Ag2SnSSe2 (Cmc21), +3.38% shear strain between [010] and [100] | r2SCAN meta-GGA | strain energy 1.048 meV/atom | tangential stress 0.372 GPa
In3GaTeSe2S (Cm), Cm configuration, 50% heteroatomic pairs | r2SCAN+D3(BJ) | mean atomic volume 29.2 Å³ per atom
Na2LiSbS4 (I-4), with the lattice vectors of Na2LiSbSe4 | DFT-LDA | calculated min. direct gap 1.966 eV
K2Pd2CoS4 (Fmmm), alternating spin-up and spin-down (001) planes | DFT (PBEsol) | mean atomic volume 22.1 Å³ per atom
Cu4ZrSnSe6 (Cm) | MACE-MPA-0 (machine-learned potential) | formation energy per atom -0.44 eV/atom
PbSn2ZnSe4 (P4mm) | PET-MAD-S 1.6 (machine-learned potential) | formation energy per atom -0.45 eV/atom
In5Ga3Se8 (Pm) | DFT (PBEsol) | electron effective mass 0.39 m0
Pt5Ag3 (Amm2), ε_biax = +0.5% in the (001) plane | DFT (PBEsol) | mean atomic volume 15.6 Å³ per atom
MgHg8 (I4/mmm) | r2SCAN meta-GGA | mean atomic volume 24.4 Å³ per atom
Li5SbO4 (C2/m) | WC (remark: doubtful: it includes the strain energy of another functional's geometry) | formation energy per atom -1.61 eV/atom
MoPt2Se6 (C2/m) | MGGAC | average DOS within approximately ±0.2 eV of the Fermi level 0.251 states/eV per atom | DOS spin polarization near EF 74.15 % | maximum spin magnetic moment on a single atom 1.937 Bohr magnetons
K3Nb2S11 (C2/c) | DFT (PBEsol) | formation energy per atom -0.89 eV/atom